Calculated properties

With hybrid DFT (HSE06), we obtain for CoAuIn$_{3}$ (P3m1, trigonal) (at 9 GPa) a computed band gap E$_{g}$ of 0.00 eV.
Calculations on KCN (Pmmn) with DFT (r2SCAN) yield a computed band gap E$_{g}$ of 5.68 eV.
Calculations on Li$_{2}$Ba$_{2}$PAs (P-6m2, hexagonal) with CAM-B3LYP yield a computed band gap E$_{g}$ of 4.22 eV.
Calculations on MoBr$_{6}$ (R-3, rhombohedral) (at 4 GPa) with sX-LDA (remark: doubtful: the gap is so narrow that the bands may be crossed or inverted) yield a computed band gap E$_{g}$ of 0.14 eV.
Calculations on SnCd$_{4}$Se$_{5}$ (I-4, tetragonal) with B3LYP yield a computed band gap E$_{g}$ of 2.24 eV.
With M06-SX, we obtain for Zn$_{2}$SnS$_{4}$ (I-42m, tetragonal) a computed band gap E$_{g}$ of 3.16 eV.
With DFT (r2SCAN), we obtain for CaWO$_{4}$ (P2/c, monoclinic) (-0.8% biaxial strain in the (100) plane) a computed band gap E$_{g}$ of 3.87 eV.
Calculations on BaSrPt$_{2}$Ge$_{6}$ (Amm2, orthorhombic) with HISS yield a computed band gap E$_{g}$ of 0.00 eV.
Calculations on Ag$_{2}$ZnHfTe$_{4}$ (I-4, tetragonal) with DFT (r2SCAN) yield a computed band gap E$_{g}$ of 1.18 eV.
Calculations on TiIrRhGa (I-4m2, tetragonal) with r2SCAN+SOC yield a computed band gap E$_{g}$ of 0.00 eV.
With hybrid DFT (HSE06), we obtain for Sc$_{3}$GaAlN$_{5}$ (R3m, rhombohedral) a computed band gap E$_{g}$ of 3.50 eV.
With HSE12s, we obtain for YIrAl2 (Cmcm) a computed band gap E$_{g}$ of 0.00 eV.
With DFT (PBEsol), we obtain for Ga4In2PSb5 (P3m1) a computed band gap E$_{g}$ of 0.00 eV.
Calculations on NaCaAs (F-43m) with hybrid DFT (HSE06) yield a computed band gap E$_{g}$ of 2.31 eV.
With HSEsol, we obtain for Ni$_{2}$AgCuIn$_{2}$ (P3m1, trigonal) (-3% biaxial strain in the (11-20) plane) a computed band gap E$_{g}$ of 0.00 eV.
Calculations on CsYSe$_{2}$ (R3m, rhombohedral) with hybrid DFT (HSE06) yield a computed band gap E$_{g}$ of 2.84 eV.
Calculations on Cs$_{2}$MgI$_{3}$Cl (Immm, orthorhombic) with DD-RSH-CAM yield a computed band gap E$_{g}$ of 5.46 eV.
With SOGGA, we obtain for Ti$_{2}$NbN$_{3}$ (I4/mmm, tetragonal) a computed band gap E$_{g}$ of 0.00 eV.
Calculations on TaNb$_{2}$Mo$_{2}$Rh (I4mm, tetragonal) with hybrid DFT (HSE06) yield a computed band gap E$_{g}$ of 0.00 eV.
Calculations on Mg$_{3}$AgGa$_{2}$Al$_{3}$ (P-62m, hexagonal) with hybrid DFT (HSE06) yield a computed band gap E$_{g}$ of 0.00 eV.
With HSE03, we obtain for Lu$_{2}$Zr$_{2}$Ag (I4/mmm, tetragonal) (on the lattice of Sc2Zr2Ag) a computed band gap E$_{g}$ of 0.00 eV.
With hybrid DFT (HSE06), we obtain for InGa$_{5}$PBi$_{5}$ (Pmm2, orthorhombic) a computed band gap E$_{g}$ of 0.00 eV.
Calculations on Sr2Rh3Mg (R-3m) with hybrid DFT (HSE06) yield a computed band gap E$_{g}$ of 0.00 eV.
With DFT (PBEsol), we obtain for Hf$_{4}$Ga$_{3}$Si$_{5}$ (Cm, monoclinic) a computed band gap E$_{g}$ of 0.00 eV.
Calculations on Pb3HgTe4 (Cmmm) with HSE12s+SOC yield a computed band gap E$_{g}$ of 0.00 eV.
Calculations on Hg₂CdTeSSe (P2₁) with PBE0-1/3 yield a computed band gap E$_{g}$ of 1.81 eV.
Calculations on NbAl (P63/mmc) with DFT (PBEsol) yield a computed band gap E$_{g}$ of 0.00 eV.
With DFT (PBEsol), we obtain for Na$_{2}$ScSbS$_{4}$ (P2/m, monoclinic) (on the lattice of Na2ScSbSe4) a computed band gap E$_{g}$ of 1.43 eV.
With TPSSh, we obtain for SnSe$_{2}$ (R-3m, rhombohedral) a computed band gap E$_{g}$ of 0.91 eV. Experiment gives SnSe2 (P-3m1) a band gap of 1.0 eV (n-type).
With HSE03, we obtain for Sn$_{2}$Ge$_{5}$Pb (R3m, rhombohedral) a computed band gap E$_{g}$ of 0.00 eV.
With GW (G0W0@HSE06), we obtain for NaInTiF6 (P312) a computed band gap E$_{g}$ of 6.44 eV.
Calculations on Rb$_{2}$TeCl$_{4}$I$_{2}$ (I4/m, tetragonal) with DFT (PBEsol) yield a computed band gap E$_{g}$ of 1.91 eV.